Task: estimate the revTPSS result for hexagonal MnHfC (P-62m) (ε$_{biax}$ = -1.6% in the (0001) plane).
Answer: calculated band gap 0.0 eV

Q: What does HSE give for tetragonal LaNaK$_2$F$_6$ (I4/m) (+1.5% (001) biaxial strain, out-of-plane dimension fixed)?
A: The calculated band gap is 8.1 eV.

Task: estimate the DFT-LDA result for tetragonal Al$_8$Fe$_4$Hf (I4/mmm) (at p = 5 GPa).
Answer: calculated band gap 0.0 eV

Task: estimate the HSE result for tetragonal Cu$_2$Ni$_5$Ti (I4/mmm) (ε$_{biax}$ = -1.6% in the (001) plane).
Answer: calculated band gap 0.0 eV

Task: estimate the r²SCAN result for NiAs-type SnIr (ε$_{biax}$ = -1.5% in the (11-20) plane).
Answer: calculated band gap 0.0 eV

Task: estimate the rVV10 result for C7H4Cl2O (P21).
Answer: calculated band gap 2.5 eV

Task: estimate the HSE03 result for rhombohedral Ir$_2$Sc$_4$Mg (R-3m).
Answer: calculated band gap 0.0 eV

Measurements on Pb4Ga4GeS12 (P-421c) find a band gap of 2.35 eV (tetragonal, approximate).
Q: What does HSE give for Pb4Ga4GeS12 (P-421c)?
A: The calculated band gap is 3.2 eV.

Task: estimate the HSE result for V6SnPb (Pm-3).
Answer: calculated band gap 0.0 eV

Experimentally, Pb (phase not stated) has a band gap of 0 eV (a metal, no gap).
Q: What does HSEsol give for tetragonal Pb (I4/mmm)?
A: The calculated band gap is 0.0 eV.

Q: What does r2SCAN-L give for monoclinic C$_8$H$_{20}$AuF$_6$N$_4$P (C2/m) (at p = 1 GPa)?
A: The calculated band gap is 3.6 eV.

Q: What does HSE give for KInP2S7 (C2) (at 0.5 GPa)?
A: The calculated band gap is 3.2 eV.